| formula | symmetry | method | result |
|---|---|---|---|
| YSe2Cl2 | C2/m | r2SCAN+rVV10 shifted to the HSE06 gap | calculated onset above band gap 1.23 eV; onset of direct absorption at 10 per μm 2.91 eV; direct absorption at 589 nm 0.49 per μm; efficiency of an ideal solar cell 0.5 μm thick by direct absorption 8.4 % |
| La2Ni3AuAs4 | P-4m2 | r2SCAN | reflectance (450 nm) 42 %; reflectance (550 nm) 45 %; reflectance (633 nm) 49 %; reflectance (650 nm) 49 % |
| Y2Rh4AlGe3 (yttrium rhodium aluminum germanide) | P-4m2 | r2SCAN | reflectance (450 nm) 47 %; reflectance (550 nm) 47 %; reflectance (633 nm) 53 %; reflectance (650 nm) 53 % |
| YFeRh4Ga2 intermetallic | P4/mmm | r2SCAN | electrons per atom (filled shells, Ga 4s) 1.1; band centre from the Fermi level (filled shells, Ga 4s) -7.31 eV; electrons per atom (filled shells, Ga 4p) 2.2; band centre from the Fermi level (filled shells, Ga 4p) -3.67 eV |
| C4H12AlF5N10 | Fdd2 | r2SCAN+rVV10 | mean Bader charge (Al) 2.64 e; mean Bader charge (C) 1.70 e; mean Bader charge (N) -1.14 e; mean Bader charge (H) 0.52 e; mean Bader charge (F) -0.87 e |
| C4H12O6P2 | P-1 | HSE06 | calculated least direct gap 8.11 eV; calculated band gap with spin-orbit coupling 8.00 eV |
| Ca2InGaF8 (calcium indium gallium fluoride) | P2/m | r2SCAN | mean Bader charge (Ca) 1.70 e; mean Bader charge (In) 0.96 e; mean Bader charge (Ga) 2.21 e; mean Bader charge (F) -0.82 e |
| SrMg2Ag intermetallic | Cmcm | r2SCAN | colour CIELAB (L*) 84; colour CIELAB (a*) -2; colour CIELAB (b*) -9; colour CIELAB (C*) 10 |
| CsNiPaTe3 (cesium nickel protactinium telluride) | P2_1/m | r2SCAN+rVV10 | band centre from the Fermi level (filled shells, Pa 5f) -1.65 eV; electrons per atom (filled shells, Te 5s) 1.7; band centre from the Fermi level (filled shells, Te 5s) -11.47 eV; electrons per atom (filled shells, Te 5p) 4.4; band centre from the Fermi level (filled shells, Te 5p) -3.07 eV |
| LaCa2GeN | P4/mmm | r2SCAN | interband ε2 (3 eV) 13; interband ε2 (5 eV) 6.9 |
| ZrCuKTe2S | Cmcm | r2SCAN+rVV10 | colour CIELAB (L*) 68; colour CIELAB (a*) -3; colour CIELAB (b*) 9; colour CIELAB (C*) 10 |
| Mg3In12Bi intermetallic | P4/mmm | r2SCAN | density 6.82 g/cm³ |
| Ti2Rh5Au intermetallic | Pbam | r2SCAN | permittivity at 633 nm (ε1) 3.6; permittivity at 633 nm (ε2) 43 |
| AgSi23 (silver silicide) | Pm-3n | r2SCAN | states at the Fermi level per eV per atom of its element (Ag 4d) 0.013; states at the Fermi level per eV per atom of its element (Si 3p) 0.055 |
| GdYZr2Sb2 (gadolinium yttrium zirconium antimonide) | I4mm | r2SCAN+rVV10 | volume 25.4 Å³ per atom |
| In2Se | Pnnm | r2SCAN+rVV10 | electrons per atom (filled shells, In 5s) 1.4; band centre from the Fermi level (filled shells, In 5s) -4.70 eV; electrons per atom (filled shells, In 5p) 1.5; electrons per atom (filled shells, Se 4p) 4.5; band centre from the Fermi level (filled shells, Se 4p) -3.61 eV |